crystal	space group	case	method	heat of solution of U on Nb's site [eV]	heat of solution of U on Nb's site at saturation [eV]	change of volume by one atom of U on Nb's site [Å³]	binding energy of U on Nb's site with a vacancy [eV]
rock salt NbC	Fm-3m	uranium dissolved at low concentration	DFT (r2SCAN)	-0.88	0.02	7.8	-0.42